Formula & System & Theory & Mean Bader charge on Ga atoms [e] & Mean Bader charge on Ta atoms [e] & Mean Bader charge on Mg atoms [e] & Mean Bader charge on N atoms [e] \\
\hline
rock-salt GaN co-doped with 8.33 at.% Mg and 4.17 at.% Ta (cation basis) & stress-free, Ga42Mg4Ta2N48 SQS supercell, one configuration & r2SCAN+rVV10 & 1.75 & 2.68 & 1.72 & -1.79 \\